{"formula": "AlN", "sg": "P6₃mc, #186", "case": "edge-type threading dislocation, Burgers vector 1/3⟨11-20⟩, line along [0001], glide plane (1-100), core structure: 4 ring, dipole array with cores 18 Å apart", "xc": "dielectric-dependent r²SCAN hybrid on r²SCAN geometries", "remark": "not checked against measurements", "dislocation energy per unit length, including core and elastic contributions [eV/Å]": 2.816}
{"formula": "Ir", "sg": "Fm-3m, #225", "case": "60° dislocations with b = 1/2⟨110⟩, Burgers vector 1/2⟨110⟩, line along ⟨110⟩, glide plane (111), dipole array with cores 24 Å apart", "xc": "RPBE on PBEsol geometries", "remark": "not checked against measurements", "dislocation energy per unit length, including core and elastic contributions [eV/Å]": 1.889}
{"formula": "ZnTe", "sg": "F-43m, #216", "case": "perfect dislocation of 60° character, Burgers vector 1/2⟨110⟩, line along ⟨110⟩, glide plane (111), lowest core structure found, dipole array with cores 20 Å apart", "xc": "dielectric-dependent r²SCAN hybrid on r²SCAN geometries", "remark": "not checked against measurements; a split core, whose energy depends on the cell", "E/L (core + elastic), Te/Zn core average [eV/Å]": 0.720}
{"formula": "AlSb", "sg": "F-43m, #216", "case": "30-degree Shockley partial, Burgers vector 1/6⟨112⟩, line along ⟨110⟩, glide plane (111), core structure: glide set, with its core atoms paired along the line, dipole array with cores 21 Å apart", "xc": "dielectric-dependent r²SCAN hybrid on r²SCAN geometries", "remark": "not checked against measurements", "total energy per unit length of dislocation line, E_core + Eel + ESF, Al/Sb core average [eV/Å]": 0.333}
{"formula": "BAs", "sg": "F-43m, #216", "case": "intrinsic Frank partial, Burgers vector 1/3⟨111⟩, line along ⟨110⟩, fault plane (111), core structure: 5/7 ring, with every atom fourfold, dipole array with cores 14 Å apart", "xc": "HSE06 on r²SCAN geometries", "remark": "not checked against measurements; the cell has little or no gap, so it may not be converged; an electronic state is unsure", "total energy per unit length of dislocation line, E_core + Eel + ESF, As/B core average [eV/Å]": 2.044}
{"formula": "InN", "sg": "P6₃mc, #186", "case": "undissociated basal screw dislocation, Burgers vector 1/3⟨11-20⟩, line along ⟨11-20⟩, core structure: glide set, reconstructed with a double period, dipole array with cores 17 Å apart", "xc": "LAK on r²SCAN geometries", "remark": "not checked against measurements; a filled level lies in the conduction band, which a lone core would probably empty", "dislocation energy per unit length, including core and elastic contributions [eV/Å]": 1.090}
{"formula": "ZnO", "sg": "P6₃mc, #186", "case": "mixed threading dislocation, Burgers vector 1/3⟨11-23⟩, line along [0001], glide plane (1-100), lowest core structure found, dipole array with cores 17 Å apart", "xc": "dielectric-dependent r²SCAN hybrid on r²SCAN geometries", "remark": "not checked against measurements; the lowest core is split in two, so its energy depends on the cell", "dislocation line energy (core + elastic), average of two unlike cores [eV/Å]": 1.777}
{"formula": "BP", "sg": "F-43m, #216", "case": "perfect dislocation of pure screw character, Burgers vector 1/2⟨110⟩, line along ⟨110⟩, lowest core structure found, dipole array with cores 16 Å apart", "xc": "dielectric-dependent r²SCAN hybrid on r²SCAN geometries", "remark": "not checked against measurements; a split core, whose energy depends on the cell; the lowest core is split in two, so its energy depends on the cell", "dislocation energy per unit length, including core and elastic contributions [eV/Å]": 1.658}